DFT results

Formula  Space group  Functional  States at the Fermi level [per eV per atom]
Ba3RhAg2  Pnma  r²SCAN  0.62